Computed values

At the EAM (force field) level, the (001) surface plane of cubic MoAl (Fd$\bar{3}$m) (4.6 Å film) shows a surface energy of 1.64 J/m2.

At the HSE06+SOC level, the Rh$_{\mathrm{Te}}$ defect in trigonal InSiTe$_3$ (P$\bar{3}$1m) (1 in 18) shows a theoretical widest gap near the Fermi level of 0.539 eV, a theoretical gap between filled and empty levels of 0.539 eV, a net spin moment of the cell of 0.979 μB, a largest spin moment on one atom of 0.628 μB and a largest orbital moment on one atom, in size of 0.004 μB.

According to r2SCAN+SOC, the Bi$_{\mathrm{Sn}}$ defect in tetragonal TiRuIrSn (I$\bar{4}$m2) (1 in 8) (remark: doubtful: it includes the strain energy of another functional's geometry) has a substitution energy of 1.96 eV.

According to HSE12, the (11-20) surface of Sr2TeBr2 (P-3m1) (7.1 Å film) has an ionization energy of 5.19 eV.